Simulation summary

According to r2SCAN, an O atom (bonded to 3 In and 1 Ga; 2.70 Å from the defect) at an O vacancy (charge 0; the missing O was bonded to 3 In and 1 Ga; nearest metals Ga at 1.7 Å, In at 2.0 Å, In at 2.5 Å, In at 2.7 Å and In at 3.2 Å) in amorphous In-Ga oxide (In:Ga = 1:1) (remark: such values missed their lab check; a learned potential made the glass; it may ionize in a larger cell; the sign means little, as η is near 1) has a ¹⁷O quadrupole coupling C_Q (eQV_zz/h) of 1.84 MHz and an EFG tensor asymmetry of 0.96.
At the HSE06 level, a C dopant on an O site in ferroelectric orthorhombic HfO2 (charge -1, spin 1/2, on the O site with 4 Hf at a mean 2.18 Å, about C1 symmetry, nucleus: O with 3 Hf at 2.09 to 2.12 Å, 4.26 Å from the atom with the most spin) (remark: the electron may be partly the host's own) shows a ¹⁷O hyperfine coupling (A_xx + A_yy + A_zz)/3 of -9.90 MHz, a ¹⁷O anisotropic HFCC A_aniso (A∥ = A_iso + 2A_aniso) of -2.67 MHz, an e²qQ/h for ¹⁷O of 1.88 MHz, an asymmetry parameter of the electric-field-gradient (EFG) tensor of 0.59, an atomic spin population (Voronoi partitioning) of 0.015 electrons and a N_s↑ − N_s↓ in the atom's PAW sphere of 0.001 electrons.
According to ωB97X-D3(BJ), gaseous WO(CH3)F3 has a total dipole moment of 2.04 D.
At the LAK ΔSCF on r2SCAN geometries level, an In atom (neighbours O at 1.99, 2.02, 2.12, 2.18 and 2.56 Å; nearest metal Zn at 3.20 Å; 2.36 Å from the defect) at an O vacancy (charge +2; the missing O was bonded to 1 In, 1 Ga and 2 Zn; nearest metals Zn at 2.1 Å, Zn at 2.1 Å, In at 2.4 Å, Ga at 2.6 Å and In at 3.0 Å) in amorphous In-Ga-Zn-O (In:Ga:Zn = 2:1:3) (remark: not checked against measurements; a learned potential made the glass; without the cell's charged background, about 0.2 eV higher per unit of positive charge) shows an In 3d chemical shift in binding energy, referenced to the average of all In sites in the defect-free film of -0.10 eV.